At the r2SCAN level, a Si dangling bond (backed by two N and one O) with added F near the interface of Si4O5N2 on Si(001) (4.1 Å into the amorphous Si4O5N2 from interface 1) (remark: one site in one model; the site was built around H, so may be tight; a lower structure may be missing; not checked against measurements) shows a binding energy (positive if bound) relative to interstitial F 4.7 Å into the amorphous Si4O5N2 (Fermi level at the VBM of Si) of 2.09 eV, a binding energy (positive if bound) relative to interstitial F 4.7 Å into the amorphous Si4O5N2 (Fermi level at mid-gap of Si) of 1.71 eV and a binding energy (positive if bound) relative to interstitial F 4.7 Å into the amorphous Si4O5N2 (Fermi level at the CBM of Si) of 1.33 eV.